When theta-phase CuAl2, (112)[1-10] symmetric tilt GB, S on Cu site (substituting on the most compressed Cu site, one solute atom per 0.83 nm²) is calculated with r²SCAN (remark: not checked against measurements; the solute relaxes over 1 Å off that site), the segregation energy from its most stable form, off the lattice sites beside an empty Cu site, in bulk CuAl2 (negative if bound) is 0.06 eV.